{"formula": "monoclinic Cu3AgHg2Si2Se4Te4", "sg": "No. 5", "xc": "DFT-PBEsol", "median optical transition energy E_med [eV]": 2.567, "enthalpy of mixing ΔH_mix from the Aem2 end members Cu2HgSiSe2Te2 and Ag2HgSiSe2Te2 [meV atom⁻¹]": 9.782}
{"formula": "Cd2HgS3", "sg": "Imm2", "xc": "DFT-PBEsol", "median optical transition energy E_med [eV]": 4.305}
{"formula": "orthorhombic ZnIn2GeN4", "sg": "No. 42", "xc": "mBJ", "median optical transition energy E_med [eV]": 7.399}
{"formula": "monoclinic ordered Ga0.2Al0.8As0.4Sb0.6", "sg": "No. 8", "xc": "revTPSS", "median optical transition energy E_med [eV]": 3.818}
{"formula": "Sn2ZnO3", "sg": "Pmn21", "xc": "HSE06+BSE", "median optical transition energy E_med [eV]": 3.691}
{"formula": "cubic Mg4Se3O", "sg": "No. 221", "xc": "DFT-r2SCAN", "median optical transition energy E_med [eV]": 6.886}
{"formula": "BaSrBi2Cu2S6", "sg": "Amm2", "xc": "DFT-PBEsol", "median optical transition energy E_med [eV]": 4.100, "enthalpy of mixing ΔH_mix from the Cmcm end members BaBiCuS3 and SrBiCuS3 [meV atom⁻¹]": 2.601}
{"formula": "orthorhombic InCuSnS3", "sg": "No. 40", "xc": "DFT-HSE06", "median optical transition energy E_med [eV]": 4.495}
{"formula": "orthorhombic ordered Zn0.5Cd0.5Se", "sg": "No. 31", "xc": "revTPSS", "median optical transition energy E_med [eV]": 4.977}
{"formula": "ScInCrO6", "sg": "Fmm2", "xc": "DFT-PBEsol", "median optical transition energy E_med [eV]": 5.343, "enthalpy of mixing ΔH_mix from the I-42m end members In2CrO6 and Sc2CrO6 [meV atom⁻¹]": 18.10}
{"formula": "triclinic K2Li2TiS4", "sg": "No. 1", "xc": "mBEEF", "median optical transition energy E_med [eV]": 5.735}
{"formula": "Sb4SiSe8", "sg": "F-43m", "xc": "MS2", "median optical transition energy E_med [eV]": 3.296}
{"formula": "orthorhombic Mg2AgInS4", "sg": "No. 42", "xc": "GW (G0W0 from r²SCAN)", "median optical transition energy E_med [eV]": 7.815}
{"formula": "triclinic AgLiCdSiSe2S2", "sg": "No. 1", "xc": "optB86b-vdW", "median optical transition energy E_med [eV]": 5.248, "enthalpy of mixing ΔH_mix from the I-4 end members AgLiCdSiS4 and AgLiCdSiSe4 [meV atom⁻¹]": 1.171}
{"formula": "trigonal ordered Cs0.5Na2.5As", "sg": "No. 156", "xc": "M11", "median optical transition energy E_med [eV]": 7.608}
{"formula": "MgAsSe3", "sg": "R-3", "xc": "HSE06+D3", "median optical transition energy E_med [eV]": 5.904}